DFT results

| compound | space group | case | theory | result |
|---|---|---|---|---|
| cobalt nickel zinc silicide CoNi₄Zn₂Si₈ | R3̄m, No. 166 | - | r2SCAN | formation energy -0.3 eV per atom |
| thallium tin bromide TlSn₂Br₅ | I4/mcm, No. 140 | - | r2SCAN | bulk modulus 14 GPa |
| TiMoRe2 | Fm-3m | wavelength: 633, thickness: 10 | PBEsol | least plasma energy over polarisations 4.22 eV; ratio of the second-greatest to the greatest of the three principal plasma energies 1; reflectance at 633 nm 58 %; plasmonic quality −ε1/ε2 at 633 nm 0.00; lightness L* 80; redness a* 1 |
| Na₅Be₂BF₁₂ | I4₁/acd, No. 142 | element: Na | a learned potential, harmonic, on a structure that the potential relaxed and DFT didn't | lowest optical phonon at Γ (negative if imaginary) by a learned potential 58 cm⁻¹; highest phonon at Γ without the LO shift by a learned potential 1148 cm⁻¹; lowest phonon among the waves that double the cell (negative if imaginary) by a learned potential 52 cm⁻¹; most imaginary phonon (negative, or 0 if there is none) by a learned potential 0 cm⁻¹; top of the phonon spectrum by a learned potential 1159 cm⁻¹; mean phonon frequency by a learned potential 360 cm⁻¹ |